Simulation summary

CSi (P6₃mc), Si-site Mg at the Si-core 30° partial (Shockley type, basal plane), 4H polytype, Burgers vector 1/3⟨1-100⟩, line along ⟨11-20⟩, glide plane (0001), core structure: glide set, with its core atoms paired along the line, one defect per 12.3 Å of line
functional: r2SCAN
remark: not checked against measurements
transition level above the bulk valence band (0/-2, at the core): 1.57 eV
transition level above the bulk valence band (+1/0, in the bulk): 0.06 eV
transition level above the bulk valence band (0/-1, in the bulk): 0.43 eV
transition level above the bulk valence band (-1/-2, in the bulk): 0.89 eV

beta-Ga₂O₃, Ga-site Sr (Sr_Ga), Ga sublattice position coordinated by 6 O atoms, mean separation 2.00 Å, total spin magnetization 1 μB (charge state 0), 0 μB (charge state -1)
functional: r2SCAN + one-dimensional multiphonon theory with HSE06 coupling
remark: the same atoms are lower as another defect; such values missed their lab check badly, and real capture can be far faster
direct multiphonon capture cross-section at 300 K (electron capture at charge 0): 8.9e-22 cm²

reaction Ir(C2H4)2(Cp)* → Ir(cyclo[CCHCHCHCH])(C2H4)2* + H* on Ir(111) precovered with 5.6 NH per nm², slab cell with a surface area of 1.61 nm²
functional: rev-vdW-DF2
remark: this method missed its lab check on clean surfaces' barriers; counts from the reactant's rearranged layer; the search may have missed a lower arrangement of the layer
energy of the transition state relative to the gas-phase reactant: -0.27 eV

cubic AsB, Mn interstitial defect (Mnᵢ), chemical potentials referenced to the elemental phases
functional: rev-vdW-DF2 with HSE06 band edges
remark: a lower state may be missing; not checked against measurements
formation energy with Fermi level in mid gap: 3.47 eV
most stable charge with Fermi level in mid gap: 0.00 e

wurtzite OZn, Zn-site Mo (Mo_Zn), in the q = +4 charge state
functional: PBEsol (partly with r2SCAN force constants) + T-matrix
remark: not checked against measurements; the defect's scattering is probably a little low; a charged defect's resonance can depend on the cell's size; the change in the bonds probably reaches beyond the atoms calculated; rough, as a distortion around the defect is nearly unstable
lowest resonant phonon-scattering frequency (sharp or broad, from the scattering phase shifts): 1.6 THz

α-cristobalite SiO2(101) with 4.9 single silanols per nm², band of the Si-O stretch of OH bonded to Si (mixed with the bend of OH bonded to Si; motion of the slab's own bonds; 10 modes per cell) at the reacting site before the step O-H* + HfCp2Cl2 → O-Hf(C5H5)2Cl* + HCl, 1.6 nm² cell
functional: r2SCAN+rVV10
remark: not checked against measurements
infrared intensity (per cell, field normal to the surface): 840 km/mol

bare, unpassivated (101̄0) AlN, Ga atom (bonded to 3 C, and to N of the surface) of intact adsorbed GaEt3, adsorption density 1.08 nm⁻²
functional: PBEsol ΔSCF on r2SCAN+rVV10 geometries
remark: not checked against measurements; at best metastable, as a reacted form is lower
core-level Ga 2p3/2 binding-energy shift (relative to Ga bonded to 3 C in gaseous GaEt3): -0.98 eV

perovskite-phase SrHfO₃ with 1 zinc and 2 tantalum co-substituted for hafnium in every 8 formula units, lowest-energy arrangement found, stress-free, space group P1̄, pseudocubic axes with a ≤ b ≤ c, single domain at 0 K, clamped strain
functional: PBEsol
remark: the same calculation in r2SCAN+rVV10 missed its lab check
mean static permittivity: 35.4
static permittivity along a: 34.8
static permittivity along b: 36.6
static permittivity along c: 34.6

(0001)-oriented α-Al₂O₃ with a hydroxylated surface (15.3 bridging OH sites/nm²), band of the O-H stretch of weakly hydrogen-bonded OH bonded to two Al (the lower in wavenumber of 2 such; one mode per cell) at the reacting site before the step O-SiMe3* + TiCl4 → O-TiCl3* + SiMe3Cl (earlier: SiMe3(NMe2) binds at O-H and loses NMe2 as HNMe2), 1.4 nm² per periodic cell
functional: r2SCAN+rVV10
remark: not checked against measurements
infrared intensity (per cell, field normal to the surface): 14 km/mol

diamond cubic Si, S-Se pair (S_Si–Se_Si), charge +1, C3v symmetry, atom: the defect's S, with 3 Si as neighbours
functional: r2SCAN
single-atom (Einstein) wavenumber (stiffest axis, with all other atoms held): 288 cm-1
single-atom (Einstein) wavenumber (middle axis, with all other atoms held): 287 cm-1
single-atom (Einstein) wavenumber (softest axis, with all other atoms held): 186 cm-1
single-atom (Einstein) wavenumber (stiffest axis, with all other atoms held, 64-site cell, one k-point): 296 cm-1

clean Rh(111), ordered monolayer of the amine C10H6F17N (R-NH2 → RNH2*, R = 1H,1H,2H,2H-perfluorodecyl), Γ = 3.22 molecules nm⁻², 2/cell
functional: optB88-vdW on rev-vdW-DF2 geometries
remark: not checked against measurements
reaction energy per molecule (from the uncoated surface and the gas, negative if favourable): -2.31 eV

a 4-atom Fe cluster on β-Si3N4(10-10) with 4.5 NH2 and 4.5 NH per nm², lowest form found, unreacted with the surface
functional: rev-vdW-DF2
remark: the same calculation in r2SCAN+rVV10 missed its lab check; may include a change of the surface itself; an atom lies within the surface; rests on an intact structure that is metastable against reacting with the surface
binding energy per atom against isolated adatoms (positive if bound): 1.72 eV
energy to detach one atom as an isolated adatom: 2.73 eV